DFT results

Compound, Symmetry, System, Theory, Remark, Formation energy [eV]
ordered GaP0.375As0.25Sb0.375, P3m1, "neutral P self-interstitial (P_i), 48-atom cell, from the pure elements", r2SCAN, -, 2.12
PbCdSeTe, P1, "neutral Pb-on-Se antisite defect (PbSe) (next to 1 Cd and 2 Pb), 36-atom cell, from the pure elements", MACE-MPA-0 (machine-learned potential), doubtful: it includes the strain energy of another functional's geometry, 1.51
MgPd6Zn5, Cmmm, "neutral missing Zn atom (VZn) (site 3 of 3), 36-atom cell, from the pure elements", BEEF-vdW, doubtful: it includes the strain energy of another functional's geometry, 1.10
ScAgSn2Se4, P2/m, "neutral Sn-on-Sc antisite defect (SnSc), 32-atom cell, from the pure elements", r2SCAN, -, 3.06